{"formula": "fluorinated anatase TiO2(101) (5.2 nm⁻² terminal F, 5.2 nm⁻² bridging F) after O→F exchange of 1.7 O nm⁻², 2 F per O", "case": "A = 1.16 nm² per surface cell", "xc": "r2SCAN+rVV10", "remark": "a rebuilt layer, which a real surface needn't reach; from a provisional projection", "mean ICOHP of the intact back bonds to F before the modification (lifted surface Ti bonded to 2 F of the added atoms) [eV]": -3.18, "mean ICOHP of the intact back bonds to F after the modification (lifted surface Ti bonded to 2 F of the added atoms) [eV]": -2.57}